Calculated properties

According to LDA against the same mixture relaxed again, Zr₄N₃ (C2/m) (compare: mixture) has a LDA energy relative to the mixture of competing phases of -21 meV/atom. At the LDA against the same mixture relaxed again level, TiCoPt (Cmcm) (compare: mixture) shows a LDA energy relative to the mixture of competing phases of -60 meV/atom.